formula	system	theory	remark	spin-up minus spin-down s-electron count in the atomic PAW sphere [electrons]	α minus β p-electron population in the atom's PAW sphere [electrons]	d component of the site-projected spin magnetisation (PAW sphere) [electrons]
underdense amorphous InGaZnO₄ of density 5.53 g/cm³	In atom (neighbours O at 2.06, 2.07, 2.12, 2.22, 2.37 and 2.42 Å; nearest metal Zn at 2.96 Å; 4.57 Å from the defect) at an O vacancy (charge +1; the missing O was bonded to 3 In and 1 Ga; nearest metals In at 1.7 Å, Ga at 2.0 Å, In at 2.5 Å, In at 2.5 Å and Zn at 3.3 Å)	HSE06 on r2SCAN geometries	a learned potential made the glass; this form is never the stable one in HSE06	0.002	0.001	0.001